First-principles data

- GaBP<sub>2</sub> (space group P-4m2, No. 115): r2SCAN atomic volume 15.8 Å3/atom
- InP (indium phosphide): PBE+D3(BJ) Poisson's ratio (Voigt–Reuss–Hill average) 0.291, Vickers hardness predicted by an empirical model 4.799 GPa, polycrystalline longitudinal elastic wave velocity v<sub>l</sub> 4.773 km/s, speed of sound (shear waves, polycrystal) 2.593 km/s, elastic Debye temperature θ<sub>D</sub> 292.2 K; vs measured: Poisson's ratio 0.36, microindentation hardness 4.1 GPa, longitudinal speed of sound 5.13 km/s, transverse speed of sound 3.1 km/s, Debye temperature 425 K